Simulation summary

According to RPBE + transition-state theory with a kT/h prefactor, a regular Al-O bond near the interface of Al2O3 on 4H-SiC(0001) (1.3 Å into the amorphous Al2O3 from interface 1, the Si face, (0001), of 4H-SiC against Al2O3, total charge 0, reaction: Al-O + H2 → Al-H + H-O) (remark: one path at one site in one model; the bonds that change differ from those named; not checked against measurements) has a log10 of the zero-point-corrected forward rate per second (at 125 °C) of -0.2 and a log10 of the zero-point-corrected forward rate per second (at 400 °C) of 5.4.
At the r²SCAN + transition-state theory with a kT/h prefactor level, a dangling bond of Si3≡Si• type near the Si(001)/Al2O3 interface (0.5 Å into the Si from interface 2, the lower (001) face of Si against Al2O3, total charge 0, reaction: Si-H + HF → Si-F + H2) (remark: one path at one site in one model; not checked against measurements) shows a log10 of the zero-point-corrected forward rate per second (at 125 °C) of -2.3, a log10 of the zero-point-corrected forward rate per second (at 400 °C) of 4.1, a log10 of the zero-point-corrected reverse rate per second (at 125 °C) of -10.0 and a log10 of the zero-point-corrected reverse rate per second (at 400 °C) of -0.4.
According to HISS + transition-state theory with a kT/h prefactor, a Ga dangling bond back-bonded to three N atoms near the interface of SiO2 on the polar faces of Al0.25Ga0.75N (0.6 Å into the Al0.25Ga0.75N from interface 1, the metal face, (0001), of Al0.25Ga0.75N against SiO2, total charge 0, reaction: among the atoms of Ga-H + H2O, a step that breaks Ga-H, Ga-O and O-H and forms Al-O, Ga-O and H-H) (remark: one path at one site in one model; a more direct path may be much lower; may include a change elsewhere in the stack; not checked against measurements) has a log10 of the zero-point-corrected forward rate per second (at 125 °C) of -3.9, a log10 of the zero-point-corrected forward rate per second (at 400 °C) of 3.2, a log10 of the zero-point-corrected reverse rate per second (at 125 °C) of 9.3 and a log10 of the zero-point-corrected reverse rate per second (at 400 °C) of 11.0.
According to HSE06 + transition-state theory with a kT/h prefactor, a C dangling bond (backed by three Si, a C adatom over a second-layer C) near the interface of nitrided SiO2 on the polar faces of 4H-SiC (0.5 Å into the amorphous SiO2 from interface 1, the Si face, (0001), of 4H-SiC against nitrided SiO2, total charge -1, reaction: C-H + H in a bond of the channel → bare C + H2) (remark: one path at one site in one model; the bonds that change differ from those named; a lower spin state wasn't relaxed; this method missed its lab check) has a log10 of the zero-point-corrected forward rate per second (at 125 °C) of -40.3, a log10 of the zero-point-corrected forward rate per second (at 400 °C) of -18.4, a log10 of the zero-point-corrected reverse rate per second (at 125 °C) of 3.0 and a log10 of the zero-point-corrected reverse rate per second (at 400 °C) of 7.3.
At the r²SCAN+rVV10 + transition-state theory with a kT/h prefactor level, a Ge dangling bond (backed by three O) near the interface of nitrided GeO2 on Ge(001) (5.1 Å into the amorphous GeO2 from interface 1, total charge 0, reaction: Ge• + HCl → Ge-Cl + H) (remark: one path at one site in one model; the released atom ends up bonded, not free; not checked against measurements) shows a log10 of the zero-point-corrected forward rate per second (at 125 °C) of 4.0, a log10 of the zero-point-corrected forward rate per second (at 400 °C) of 7.9, a log10 of the zero-point-corrected reverse rate per second (at 125 °C) of 1.2 and a log10 of the zero-point-corrected reverse rate per second (at 400 °C) of 6.2.
At the r²SCAN + transition-state theory with a kT/h prefactor level, Si dangling-bond defect of the N_2O≡Si type near the interface of Si4O5N2 on Si(001) (1.9 Å into the amorphous Si4O5N2 from interface 1, total charge 0, reaction: Si• + H2S → Si-SH + H) (remark: one path at one site in one model; not checked against measurements) shows a log10 of the zero-point-corrected forward rate per second (at 125 °C) of 7.6 and a log10 of the zero-point-corrected forward rate per second (at 400 °C) of 10.0.
According to HISS + transition-state theory with a kT/h prefactor, a near-interface N dangling bond with three Ga back bonds for SiO2 on polar-oriented GaN (0.9 Å into the GaN from interface 2, the N face, (000-1), of GaN against SiO2, total charge 0, reaction: N-H + H′2 → N-H′ + HH′) (remark: one path at one site in one model; an end point may not be fully relaxed; not checked against measurements) has a log10 of the zero-point-corrected forward rate per second (at 125 °C) of -20.1, a log10 of the zero-point-corrected forward rate per second (at 400 °C) of -6.4, a log10 of the zero-point-corrected reverse rate per second (at 125 °C) of -20.1 and a log10 of the zero-point-corrected reverse rate per second (at 400 °C) of -6.4.
At the r²SCAN + transition-state theory with a kT/h prefactor level, V_O defect in the interface region of a-Hf0.5Zr0.5O2 on a-SiO2 (2.7 Å into the amorphous Hf0.5Zr0.5O2 from interface 1, total charge +1, reaction: H in the O vacancy → the vacancy + H on a nearby anion) (remark: one path at one site in one model; not checked against measurements) shows a log10 of the zero-point-corrected forward rate per second (at 125 °C) of -27.0, a log10 of the zero-point-corrected forward rate per second (at 400 °C) of -10.5, a log10 of the zero-point-corrected reverse rate per second (at 125 °C) of 9.8 and a log10 of the zero-point-corrected reverse rate per second (at 400 °C) of 11.3.